Computed values

PBEsol+SOC predicts that Mg6MnO8 in Fm-3m (+0.5% uniaxial strain along [001]) has a max. atomic spin moment m_s of 2.748 Bohr magnetons and a highest atom-resolved orbital moment m_L in absolute value of 0.017 Bohr magnetons.

DFT-HSE06 predicts that NbFeO₃ in R3̄ has a max. atomic spin moment m_s of 3.653 Bohr magnetons.